Crystal & Space group & System & Theory & Remark & Net spin moment of the cell [μB] & Largest spin moment on one atom [μB] \\
\hline
BaTiNiP2 & I-4m2 & Al on the Ni site, 1 of 5 replaced & PBEsol+U & doubtful & 0.395 & 0.049 \\
Ga2S2Te & I4_1md & Nb on the Ga site, 1 of 16 replaced & r2SCAN meta-GGA & - & 2 & 1.224 \\